First-principles data

Within r²SCAN, the 119Sn Mössbauer resonance in Ti₆IrSn (Pm-3, no. 200) is found to have an isomer shift (IS) at the Sn site relative to CaSnO₃ or SnO₂ of 1.59 mm/s, a ΔEQ(Sn) of -0.01 mm/s, a Vzz at the Sn nucleus of 0.061 ×10²¹ V/m² and an electric field gradient asymmetry η at the tin nucleus of 0.00.

The 119Sn Mössbauer resonance in Cu₆GaSn (Pmm2, no. 25) was studied in r²SCAN, where its isomer shift (IS) at the Sn site relative to CaSnO₃ or SnO₂ equals 1.54 mm/s, its ΔEQ(Sn) equals -0.13 mm/s, its Vzz at the Sn nucleus equals 1.55 ×10²¹ V/m² and its electric field gradient asymmetry η at the tin nucleus equals 0.36.

Within r²SCAN, the 119Sn Mössbauer resonance in antifluorite dimagnesium stannide is found to have an isomer shift (IS) at the Sn site relative to CaSnO₃ or SnO₂ of 1.71 mm/s and a ΔEQ(Sn) of 0.00 mm/s.

Within r2SCAN+rVV10, the 119Sn Mössbauer resonance in HgSnCl₂ (R-3m, no. 166) is found to have an isomer shift (IS) at the Sn site relative to CaSnO₃ or SnO₂ of 4.41 mm/s, a ΔEQ(Sn) of -0.26 mm/s, a Vzz at the Sn nucleus of 3.09 ×10²¹ V/m² and an electric field gradient asymmetry η at the tin nucleus of 0.00.

The 119Sn Mössbauer resonance in Hf₄GaSnC₂ (P-6m2, no. 187) was studied in r²SCAN, where its isomer shift (IS) at the Sn site relative to CaSnO₃ or SnO₂ equals 2.01 mm/s, its ΔEQ(Sn) equals 2.44 mm/s, its Vzz at the Sn nucleus equals -29.4 ×10²¹ V/m² and its electric field gradient asymmetry η at the tin nucleus equals 0.00.

The 119Sn Mössbauer spectrum of In2Sn2O7 (Fd-3m) was studied in r²SCAN, where its isomer shift (IS) at the Sn site relative to CaSnO₃ or SnO₂ equals 0.11 mm/s, its ΔEQ(Sn) equals -0.92 mm/s, its Vzz at the Sn nucleus equals 11.1 ×10²¹ V/m² and its electric field gradient asymmetry η at the tin nucleus equals 0.00.

The 119Sn Mössbauer spectrum of C10H40Mn2N10S6Sn2 (P-1) was studied in r2SCAN+rVV10, where its isomer shift (IS) at the Sn site relative to CaSnO₃ or SnO₂ equals 1.31 mm/s, its ΔEQ(Sn) equals -1.10 mm/s, its Vzz at the Sn nucleus equals 12.1 ×10²¹ V/m² and its electric field gradient asymmetry η at the tin nucleus equals 0.79.

Within r²SCAN, the 119Sn Mössbauer resonance in Fe₂SnP (Pmmn, no. 59) is found to have an isomer shift (IS) at the Sn site relative to CaSnO₃ or SnO₂ of 1.96 mm/s, a ΔEQ(Sn) of 0.96 mm/s, a Vzz at the Sn nucleus of -11.5 ×10²¹ V/m² and an electric field gradient asymmetry η at the tin nucleus of 0.23.

The 119Sn Mössbauer resonance in Ag₄AlSn (P4/mmm, no. 123) was studied in r²SCAN, where its isomer shift (IS) at the Sn site relative to CaSnO₃ or SnO₂ equals 2.51 mm/s, its ΔEQ(Sn) equals 0.26 mm/s, its Vzz at the Sn nucleus equals -3.14 ×10²¹ V/m² and its electric field gradient asymmetry η at the tin nucleus equals 0.00.

Within r2SCAN+rVV10, the 119Sn Mössbauer resonance in BaRuSnP (P4/nmm, no. 129) is found to have an isomer shift (IS) at the Sn site relative to CaSnO₃ or SnO₂ of 2.23 mm/s, a ΔEQ(Sn) of 0.93 mm/s, a Vzz at the Sn nucleus of -11.2 ×10²¹ V/m² and an electric field gradient asymmetry η at the tin nucleus of 0.00.

The 119Sn Mössbauer resonance in GdCuSnSe₂S (Cmcm, no. 63) was studied in r²SCAN, where its isomer shift (IS) at the Sn site relative to CaSnO₃ or SnO₂ equals 4.00 mm/s, its ΔEQ(Sn) equals 0.36 mm/s, its Vzz at the Sn nucleus equals -4.35 ×10²¹ V/m² and its electric field gradient asymmetry η at the tin nucleus equals 0.25.

The 119Sn Mössbauer resonance in LaIn₄SnS₈ (R3m, no. 160) was studied in r2SCAN+rVV10, where its isomer shift (IS) at the Sn site relative to CaSnO₃ or SnO₂ equals 3.58 mm/s, its ΔEQ(Sn) equals 0.44 mm/s, its Vzz at the Sn nucleus equals -5.28 ×10²¹ V/m² and its electric field gradient asymmetry η at the tin nucleus equals 0.00.

The 119Sn Mössbauer resonance in Pt₆AlSn (P4/mmm, no. 123) was studied in r²SCAN, where its isomer shift (IS) at the Sn site relative to CaSnO₃ or SnO₂ equals 1.51 mm/s, its ΔEQ(Sn) equals -0.23 mm/s, its Vzz at the Sn nucleus equals 2.83 ×10²¹ V/m² and its electric field gradient asymmetry η at the tin nucleus equals 0.00.

Within r²SCAN, the 119Sn Mössbauer resonance in ordered Ba₀.₅Ca₀.₅PtSn (P-3m1, no. 164) is found to have an isomer shift (IS) at the Sn site relative to CaSnO₃ or SnO₂ of 1.90 mm/s, a ΔEQ(Sn) of -1.58 mm/s, a Vzz at the Sn nucleus of 19.1 ×10²¹ V/m² and an electric field gradient asymmetry η at the tin nucleus of 0.00.

The 119Sn Mössbauer resonance in orthorhombic tin difluoride was studied in r²SCAN, where its isomer shift (IS) at the Sn site relative to CaSnO₃ or SnO₂ equals 3.50 mm/s, its ΔEQ(Sn) equals 1.84 mm/s, its Vzz at the Sn nucleus equals -22.1 ×10²¹ V/m² and its electric field gradient asymmetry η at the tin nucleus equals 0.18.

Within r²SCAN, the 119Sn Mössbauer resonance in Sr₂Pt₄Zn₃Sn (P-4m2, no. 115) is found to have an isomer shift (IS) at the Sn site relative to CaSnO₃ or SnO₂ of 1.75 mm/s, a ΔEQ(Sn) of 0.41 mm/s, a Vzz at the Sn nucleus of -4.95 ×10²¹ V/m² and an electric field gradient asymmetry η at the tin nucleus of 0.00.

The 119Sn Mössbauer resonance in NaInSnCl₄ (P2₁/m, no. 11) was studied in r2SCAN+rVV10, where its isomer shift (IS) at the Sn site relative to CaSnO₃ or SnO₂ equals 3.46 mm/s, its ΔEQ(Sn) equals 1.77 mm/s, its Vzz at the Sn nucleus equals -20.8 ×10²¹ V/m² and its electric field gradient asymmetry η at the tin nucleus equals 0.42.

The 119Sn Mössbauer resonance in La₅AuSn₂ (Pbam, no. 55) was studied in r²SCAN, where its isomer shift (IS) at the Sn site relative to CaSnO₃ or SnO₂ equals 1.85 mm/s, its ΔEQ(Sn) equals 0.40 mm/s, its Vzz at the Sn nucleus equals -4.36 ×10²¹ V/m² and its electric field gradient asymmetry η at the tin nucleus equals 0.85.

The 119Sn Mössbauer resonance in TiMoSn (I4/mmm, no. 139) was studied in r²SCAN, where its isomer shift (IS) at the Sn site relative to CaSnO₃ or SnO₂ equals 1.90 mm/s, its ΔEQ(Sn) equals 0.19 mm/s, its Vzz at the Sn nucleus equals -2.26 ×10²¹ V/m² and its electric field gradient asymmetry η at the tin nucleus equals 0.00.

The 119Sn Mössbauer spectrum of MgSnTeO6 (P321) was studied in r²SCAN, where its isomer shift (IS) at the Sn site relative to CaSnO₃ or SnO₂ equals 0.08 mm/s, its ΔEQ(Sn) equals 0.32 mm/s, its Vzz at the Sn nucleus equals -3.86 ×10²¹ V/m² and its electric field gradient asymmetry η at the tin nucleus equals 0.06.

Within r²SCAN, the 119Sn Mössbauer resonance in Pt₂SnBi (Pmmn, no. 59) is found to have an isomer shift (IS) at the Sn site relative to CaSnO₃ or SnO₂ of 1.73 mm/s, a ΔEQ(Sn) of -0.51 mm/s, a Vzz at the Sn nucleus of 6.15 ×10²¹ V/m² and an electric field gradient asymmetry η at the tin nucleus of 0.11.

Within r²SCAN, the 119Sn Mössbauer spectrum of ScSnF7 (P21/c) is found to have an isomer shift (IS) at the Sn site relative to CaSnO₃ or SnO₂ of -0.40 mm/s, a ΔEQ(Sn) of 0.29 mm/s, a Vzz at the Sn nucleus of -3.33 ×10²¹ V/m² and an electric field gradient asymmetry η at the tin nucleus of 0.59.

The 119Sn Mössbauer resonance in Li₂NpSnBr₈ (P-1, no. 2) was studied in r²SCAN, where its isomer shift (IS) at the Sn site relative to CaSnO₃ or SnO₂ equals 4.19 mm/s, its ΔEQ(Sn) equals 0.70 mm/s, its Vzz at the Sn nucleus equals -7.66 ×10²¹ V/m² and its electric field gradient asymmetry η at the tin nucleus equals 0.79.

The 119Sn Mössbauer resonance in BaZn₂SnGe (I4mm, no. 107) was studied in r²SCAN, where its isomer shift (IS) at the Sn site relative to CaSnO₃ or SnO₂ equals 1.86 mm/s, its ΔEQ(Sn) equals -0.91 mm/s, its Vzz at the Sn nucleus equals 11.0 ×10²¹ V/m² and its electric field gradient asymmetry η at the tin nucleus equals 0.00.

Within r²SCAN, the 119Sn Mössbauer resonance in Mg₁₄HfSn (Amm2, no. 38) is found to have an isomer shift (IS) at the Sn site relative to CaSnO₃ or SnO₂ of 2.02 mm/s, a ΔEQ(Sn) of 1.44 mm/s, a Vzz at the Sn nucleus of -17.0 ×10²¹ V/m² and an electric field gradient asymmetry η at the tin nucleus of 0.36.

Within r²SCAN, the 119Sn Mössbauer spectrum of ScMn2Sn2 (I4/mmm) is found to have an isomer shift (IS) at the Sn site relative to CaSnO₃ or SnO₂ of 1.67 mm/s, a ΔEQ(Sn) of -0.67 mm/s, a Vzz at the Sn nucleus of 8.05 ×10²¹ V/m² and an electric field gradient asymmetry η at the tin nucleus of 0.00.

Within r²SCAN, the 119Sn Mössbauer spectrum of In7Sn (Fm-3m) is found to have an isomer shift (IS) at the Sn site relative to CaSnO₃ or SnO₂ of 2.86 mm/s and a ΔEQ(Sn) of 0.00 mm/s.

The 119Sn Mössbauer resonance in Mg₂Ir₅SnB₂ (P4/mbm, no. 127) was studied in r²SCAN, where its isomer shift (IS) at the Sn site relative to CaSnO₃ or SnO₂ equals 1.11 mm/s, its ΔEQ(Sn) equals -1.06 mm/s, its Vzz at the Sn nucleus equals 12.8 ×10²¹ V/m² and its electric field gradient asymmetry η at the tin nucleus equals 0.00.

Within r²SCAN, the 119Sn Mössbauer resonance in CeIrSn (P-62m, no. 189) is found to have an isomer shift (IS) at the Sn site relative to CaSnO₃ or SnO₂ of 1.70 mm/s.

The 119Sn Mössbauer resonance in Rh₂HfSn (I4/mmm, no. 139) was studied in r²SCAN, where its isomer shift (IS) at the Sn site relative to CaSnO₃ or SnO₂ equals 1.34 mm/s, its ΔEQ(Sn) equals -0.26 mm/s, its Vzz at the Sn nucleus equals 3.13 ×10²¹ V/m² and its electric field gradient asymmetry η at the tin nucleus equals 0.00.

The 119Sn Mössbauer spectrum of Ba4SnAs4 (P42/nmc) was studied in r2SCAN+rVV10, where its isomer shift (IS) at the Sn site relative to CaSnO₃ or SnO₂ equals 1.73 mm/s, its ΔEQ(Sn) equals -0.01 mm/s, its Vzz at the Sn nucleus equals 0.101 ×10²¹ V/m² and its electric field gradient asymmetry η at the tin nucleus equals 0.00.

The 119Sn Mössbauer resonance in Ca₂InSn (P4/mmm, no. 123) was studied in r²SCAN, where its isomer shift (IS) at the Sn site relative to CaSnO₃ or SnO₂ equals 2.03 mm/s, its ΔEQ(Sn) equals 1.71 mm/s, its Vzz at the Sn nucleus equals -20.6 ×10²¹ V/m² and its electric field gradient asymmetry η at the tin nucleus equals 0.00.